DFT results

compound  symmetry  method  CBM effective mass [m0]
SrGa2Ge2O8  P2_1/c  r²SCAN  0.42